DFT results

## Ba2BrCl3H2 in No. 6
PBEsol results
average ε∞: 3.240
polarization-averaged long-wavelength refractive index: 1.800

## AgMgSn in No. 107
r²SCAN+SOC results
atomic volume: 21.1 Å3/atom

## B2 barium monotelluride
r2SCAN results
theoretical minimum direct band gap: 1.476 eV

## Mg3PbSe6Zn2 in No. 8
PBEsol results
Debye temperature from elastic constants: 204.8 K
hole conductivity effective mass (directional harmonic mean): 1.153 m0

## GeSSb4Te6 in No. 164
r²SCAN+rVV10 results
a-axis lattice constant: 4.218 Å
c-axis lattice parameter: 23.73 Å
density: 6.162 g/cm3
average distance from each atom to its closest neighbor: 2.965 Å

## Ga3AlSbAs3 in P3m1
HSE06 results
frequency of the lowest Γ-point optical mode (negative values denote imaginary frequencies): 45.19 cm-1

## AuLaZn2 in No. 160
LDA (VWN) results
DOS within ~0.2 eV of EF: 0.901 states/eV per atom
⟨vF⟩: 3.629 10⁵ m/s

## Al3InP2Sb2 in No. 5
r2SCAN results
ΔEf: -0.42 eV/atom

## GeS3Se3Sn2 in No. 156
r²SCAN+D3(BJ) results
theoretical minimum direct band gap: 0.916 eV

## D019 Fe3Ga, +1.6% equibiaxial strain in (10-10)
HSE06 results
net magnetization: 2.19 μB per atom

## Lu2HfO5 in C2/c
HSE06 results
atomic volume: 13.6 Å3/atom

## Cd3Hg2MgS3Te3 in No. 157
PBEsol results
bulk elastic modulus: 47 GPa